Computed values

thermal (plasma-free) ALD of Ir on Ir(111), Ir(acac)(CO)2 + HCOOH chemistry (doses: 10 Pa for 2 s then 100 Pa for 10 s, with 5 s purges, acac: acetylacetonate) was studied in a mean-field microkinetic model on r2SCAN+rVV10//rev-vdW-DF2 (worse than guessing on published processes) (remark: this model missed its lab check; the model has no sink for the precursor's carbon, so any that stays limits growth; unlimited, CVD-like growth from an endless supply of gas, with solid C favoured), where its net growth per cycle of iridium at a deposition temperature of 400 °C equals 11 atoms/nm².